Q: What does r²SCAN give for AlPO₄ [#114]?
A: The mean surface energy of the equilibrium shape is 0.62 J/m², the share of the equilibrium shape on its main form of face is 78 %, the flatness of the equilibrium shape is 1.25, the elongation of the equilibrium shape is 1, the sphericity of the equilibrium shape is 0.90 and the formation energy of a 5 nm particle is -2.723 eV per atom.

Q: What does r2SCAN+rVV10 give for LaInTe₂ (lanthanum indium telluride) [#166]?
A: The mean surface energy of the equilibrium shape is 0.37 J/m², the share of the equilibrium shape on its main form of face is 44 %, the flatness of the equilibrium shape is 1.78, the elongation of the equilibrium shape is 1, the sphericity of the equilibrium shape is 0.85 and the formation energy of a 5 nm particle is -1.097 eV per atom.

Q: What does r²SCAN give for AcNbO₄ (actinium niobium oxide) [#13]?
A: The mean surface energy of the equilibrium shape is 0.73 J/m², the share of the equilibrium shape on its main form of face is 40 %, the flatness of the equilibrium shape is 1.1, the elongation of the equilibrium shape is 1.47, the sphericity of the equilibrium shape is 0.88 and the formation energy of a 5 nm particle is -3.319 eV per atom.

Task: estimate the r2SCAN+rVV10 result for Dy₂NH₂ [#164] (face: (0 0 1)).
Answer: mean surface energy of the equilibrium shape 1.13 J/m², share of the equilibrium shape on its main form of face 71 %, flatness of the equilibrium shape 1.4, elongation of the equilibrium shape 1, sphericity of the equilibrium shape 0.83 and formation energy of a 5 nm particle -1.194 eV per atom

Q: What does r²SCAN give for Fe₄BeAs₂ (iron beryllium arsenide) [#140]?
A: The mean surface energy of the equilibrium shape is 0.92 J/m², the share of the equilibrium shape on its main form of face is 69 %, the flatness of the equilibrium shape is 1, the elongation of the equilibrium shape is 1.72, the sphericity of the equilibrium shape is 0.84 and the formation energy of a 5 nm particle is 0.013 eV per atom.

Q: What does r²SCAN give for LiAlTa₂WO₁₀ [#113]?
A: The mean surface energy of the equilibrium shape is 0.60 J/m², the share of the equilibrium shape on its main form of face is 58 %, the flatness of the equilibrium shape is 2.66, the elongation of the equilibrium shape is 1, the sphericity of the equilibrium shape is 0.76 and the formation energy of a 5 nm particle is -2.802 eV per atom.

Task: estimate the r2SCAN+U result for Fe₂O₃ (iron oxide) [#12].
Answer: mean surface energy of the equilibrium shape 1.16 J/m², share of the equilibrium shape on its main form of face 36 %, flatness of the equilibrium shape 1.18, elongation of the equilibrium shape 1.12 and formation energy of a 5 nm particle -1.548 eV per atom
When Fe2O3 (haematite, R-3c) is measured, the mean surface energy is 1.357 J/m² (surface free energy in vacuo).

Task: estimate the r2SCAN+rVV10 result for CsTa₂V₄Sb₆ (cesium tantalum vanadium antimonide) [#12].
Answer: mean surface energy of the equilibrium shape 0.58 J/m², share of the equilibrium shape on its main form of face 56 %, flatness of the equilibrium shape 3.13, elongation of the equilibrium shape 1.02, sphericity of the equilibrium shape 0.74 and formation energy of a 5 nm particle -0.170 eV per atom